| formula | space group | theory | photon-energy span of the hyperbolic band [eV] | CIE 1976 a,b chroma | L* colour parameter | redness (a*) | colour coordinate b* | plasma energy (minimum over polarisation directions) [eV] |
|---|---|---|---|---|---|---|---|---|
| Ti4CO5 | C2/m | r2SCAN+rVV10 | 0.17 | 7 | 49 | 6 | -3 | 1.47 |